DFT results

r2SCAN gives Ti₂TaPd₃Ge₃ (Amm2) a maximum first-shell bond length around palladium of 3.055 angstrom. PBE predicts that LiNbO2 (P63/mmc) (+0.5% biaxial strain in the (0001) plane) (remark: without LO-TO splitting) has an ω_max(Γ) of 680 cm⁻¹.